According to rev-vdW-DF2, the reaction AlH(acac)* → Al(acac)* + H* on Al/Ni-terminated NiAl(110) (acac: acetylacetonate) (remark: this method missed its lab check) has an activation barrier from the adsorbed reactant of 0.13 eV. According to RPBE//rev-vdW-DF2, the dissociation of adsorbed Cp into adsorbed cyclo[CCHCHCHCH] and an adsorbed H atom on the Si-terminated TaSi2(10-12) surface has an activation barrier from the adsorbed reactant of 0.86 eV. According to rev-vdW-DF2, decomposition of adsorbed CHCHO to adsorbed HCO and adsorbed CH on the Ru(0001) surface (remark: this method missed its lab check) has an activation barrier from the adsorbed reactant of 0.44 eV. According to r2SCAN+rVV10//rev-vdW-DF2, the reaction Pt(MeCp)(CH3)3* → Pt(CH3)3* + (MeCp)* on Si-terminated PtSi(011) (axes b < a < c) (remark: the same calculation in rev-vdW-DF2 missed its lab check; further bonds break past the saddle) has an activation barrier from the adsorbed reactant of 0.76 eV and an energy of the transition state relative to the gas-phase reactant of -0.49 eV. According to r2SCAN+rVV10//rev-vdW-DF2, loss of one H from SiHOC(CH3)(CHC(CH3)(O))* to form SiOC(CH3)(CHC(CH3)(O))* and H* on copper (111) (remark: the same calculation in rev-vdW-DF2 missed its lab check) has an activation barrier from the adsorbed reactant of 0.55 eV. According to rev-vdW-DF2, the reaction MoO(PhEt)* → MoO* + PhEt* on Mo(321) (PhEt: ethylbenzene) (remark: this method missed its lab check) has an activation barrier from the adsorbed reactant of 0.74 eV. According to RPBE//rev-vdW-DF2, CH3C(O)O(ads) → CH3CO(ads) + O(ads) on the Ir(111) surface has an activation barrier from the adsorbed reactant of 1.67 eV. According to rev-vdW-DF2, the reaction AlBr2I* → AlBrI* + Br* on Al-terminated γ-TiAl(110) (remark: this method missed its lab check) has an activation barrier from the adsorbed reactant of 0.07 eV and an energy of the transition state relative to the gas-phase reactant of -2.12 eV. At the RPBE//rev-vdW-DF2 level, the surface reaction CH3CH(CH3)NCCHNC(C)CH3_ads → CH3CH(CH3)NCCHN_ads + CH3CC_ads at the Al/Co-terminated (110) surface of CoAl (remark: the program warned about an electronic state) shows an activation barrier from the adsorbed reactant of 0.91 eV. According to optB88-vdW//rev-vdW-DF2, the surface reaction Ti(NH2)F4_ads → TiF4_ads + NH2_ads at the N/Ti-terminated (100) surface of TiN (remark: the same calculation in rev-vdW-DF2 missed its lab check) has an activation barrier from the adsorbed reactant of 1.24 eV. At the RPBE//rev-vdW-DF2 level, the reaction Si2H6* → 2 SiH3* on Mo/Si-terminated tetragonal MoSi2(110) (remark: an adsorbate has partly split; it probably has a faster way to split) shows an activation barrier from the adsorbed reactant of 0.44 eV. At the r2SCAN+rVV10//rev-vdW-DF2 level, the reaction H2O* → OH* + H* on Al-terminated RuAl(100) (remark: the same calculation in rev-vdW-DF2 missed its lab check) shows an activation barrier from the adsorbed reactant of 0.43 eV and an energy of the transition state relative to the gas-phase reactant of -0.27 eV. According to rev-vdW-DF2, CH3CH* dissociation to CH3* + CH* on β-Mo2N(001) (Mo/N termination) (remark: this method missed its lab check) has an activation barrier from the adsorbed reactant of 0.63 eV. At the optB88-vdW//rev-vdW-DF2 level, NiI2(ads) → NiI(ads) + I(ads) on NiSi(111) with mixed Ni/Si termination (remark: the same calculation in rev-vdW-DF2 missed its lab check) shows an activation barrier from the adsorbed reactant of 0.07 eV. According to r2SCAN+rVV10//rev-vdW-DF2, the reaction Ni(CH3NC(CH3)NCH2)* → Ni* + CH3NC(CH3)NCH2* on Ni(111) (remark: the same calculation in rev-vdW-DF2 missed its lab check) has an activation barrier from the adsorbed reactant of 0.32 eV. At the r2SCAN+rVV10//rev-vdW-DF2 level, the reaction Ti(CH3CH(CH2)CH3)CpCl2* → Ti(CH3C(CH2)CH3)CpCl2* + H* on Al-terminated Al3Ti(110) (remark: the same calculation in rev-vdW-DF2 missed its lab check; the barrier may be too low, as DFT didn't follow the whole path) shows an activation barrier from the adsorbed reactant of 0.74 eV. At the optB88-vdW//rev-vdW-DF2 level, *CH3CCH2 → *CH3CCH + *H on C54-TiSi2(111) (Si-terminated) (remark: the same calculation in rev-vdW-DF2 missed its lab check) shows an activation barrier from the adsorbed reactant of 0.65 eV. According to optB88-vdW//rev-vdW-DF2, NCCN* → 2 CN* on Rh(211) (remark: the same calculation in rev-vdW-DF2 missed its lab check) has an activation barrier from the adsorbed reactant of 0.26 eV. According to RPBE//rev-vdW-DF2, loss of one N atom from adsorbed CH2N to the surface, forming CH2* and N*, on Si-terminated WSi2(112) in the tetragonal phase (remark: the surface itself rearranges) has an activation barrier from the adsorbed reactant of 1.05 eV. According to RPBE//rev-vdW-DF2, splitting of chemisorbed SiICH3 into adsorbed SiCH3 and an iodine adatom on Si-terminated Mo3Si(110) has an activation barrier from the adsorbed reactant of 0.08 eV. At the optB88-vdW//rev-vdW-DF2 level, the reaction Me-amd* → CH3CNCH3* + CH3N* on Al/Sc-terminated Al3Sc(111) (Me-amd: N,N'-dimethylacetamidinate) (remark: the same calculation in rev-vdW-DF2 missed its lab check) shows an activation barrier from the adsorbed reactant of 0.33 eV. At the rev-vdW-DF2 level, the reaction ring-C6* → chain-C6* on Si-terminated MnP-type RhSi(011) (axes b < a < c) (chain-C6: a chain of bare carbon atoms, ring-C6: a ring of bare carbon atoms) (remark: this method missed its lab check) shows an activation barrier from the adsorbed reactant of 0.67 eV. At the RPBE//rev-vdW-DF2 level, the surface reaction CHCHCHCCH_ads → CHCHCHC_ads + CH_ads at the Co/Si-terminated (100) surface of CoSi shows an activation barrier from the adsorbed reactant of 1.20 eV. According to optB88-vdW//rev-vdW-DF2, the TiSi(210) surface reaction SiBr3Cl* → SiBr3* + Cl* (Si-terminated slab, cell edges b < c < a) (remark: the same calculation in rev-vdW-DF2 missed its lab check; the path may rise further; only an estimate, as no saddle converged) has an activation barrier from the adsorbed reactant of 0.20 eV and an energy of the transition state relative to the gas-phase reactant of -0.65 eV. According to rev-vdW-DF2, the reaction CO* → C* + O* on N-terminated ε-TaN(10-11) (remark: this method missed its lab check) has an activation barrier from the adsorbed reactant of 0.71 eV and an energy of the transition state relative to the gas-phase reactant of -1.25 eV. At the r2SCAN+rVV10//rev-vdW-DF2 level, Al(Me-amd)Cl* → Al(Me-amd)* + Cl* on the Al/Rh-terminated RhAl(110) surface (Me-amd: N,N'-dimethylacetamidinate) (remark: the same calculation in rev-vdW-DF2 missed its lab check) shows an activation barrier from the adsorbed reactant of 0.30 eV. At the RPBE//rev-vdW-DF2 level, CH2CH(ads) → CH2C(ads) + H(ads) on the W(110) surface shows an activation barrier from the adsorbed reactant of 0.64 eV. At the r2SCAN+rVV10//rev-vdW-DF2 level, the surface reaction CH2OH_ads → CH2_ads + OH_ads at the Hf/N-terminated (100) surface of HfN (remark: the same calculation in rev-vdW-DF2 missed its lab check; the program warned about an electronic state) shows an activation barrier from the adsorbed reactant of 0.51 eV. According to r2SCAN+rVV10//rev-vdW-DF2, the reaction SiN(C(CH3)(NCH3))(CH3)* → Me-amd* + Si* on Ni-terminated δ-Ni2Si(100) (axes b < a < c) (Me-amd: N,N'-dimethylacetamidinate) (remark: the same calculation in rev-vdW-DF2 missed its lab check; the surface itself rearranges) has an activation barrier from the adsorbed reactant of 0.61 eV. At the RPBE//rev-vdW-DF2 level, NH* → H* + N* on Co/Si-terminated CoSi2(110) shows an activation barrier from the adsorbed reactant of 1.73 eV.